First-principles data

H-transfer step from adsorbed CHCHCHCCHO to the Ir(111) surface, CHCHCHCCHO* → CCHCHCCHO* + H* / harmonic transition-state theory on rev-vdW-DF2 (remark: this method missed its lab check on barriers) / base-10 logarithm of the forward reaction rate constant in s⁻¹ at 200 °C 7.9 / base-10 logarithm of the forward reaction rate constant in s⁻¹ at 300 °C 8.9 / base-10 logarithm of the forward reaction rate constant in s⁻¹ at 400 °C 9.6 / lg(k_rev/s⁻¹) at 300 °C, site-normalised, unit coverages 7.5